Simulation summary

[HSE06] Pb2ZnO3 (P-3m1): ΔEf = -0.87 eV per atom